Simulation summary

Compound	Symmetry	Case	Functional	Result
KBaSb	F-43m	-	r2SCAN+rVV10	volume 46 Å³ per atom
wurtzite beryllium telluride	-	-	r2SCAN+rVV10	magnetic moment 0.0 μB per atom
LiBe2BO4	I-42m	-	r²SCAN	density 2.98 g/cm³; energy above competing phases 35 meV/atom; cohesive energy 6.08 eV/atom
(211)-oriented BaAu4In4 surface	P42/nmc	-	r²SCAN	surface energy 0.6 J/m²
ZnAl2GeAs4	I-4	-	r2SCAN+rVV10	density 4.54 g/cm³; energy above competing phases 16 meV/atom; cohesive energy 3.58 eV/atom
La4ZnO4TeSe2	I-4m2	-	r²SCAN	magnetic moment 0.0 μB per atom
Mg5InAl9Te20	I-4	-	HSE06	calculated band gap 2.8 eV
BaIrSn3	I4mm	-	r²SCAN	density 8.54 g/cm³; cohesive energy 4.37 eV/atom; states at Fermi level 0.348 per eV per atom
Li2WO4	Fd-3m	(100) surface	r²SCAN	ionization energy 7.8 eV
molybdenum(VI) oxide	Pnma	-	r2SCAN+U	shear modulus 38 GPa; Young's modulus 76 GPa
AgPHSF	P21/c	Pd atom occupying an Ag lattice site	the study of a defect (r2SCAN, against HSE06's band edges)	defect's formation energy in mid-gap, under the growth that favours it 1.54 eV
Hf3Zr2TaC4N2	Pmma	-	PBEsol	shear modulus 198 GPa; Young's modulus 478 GPa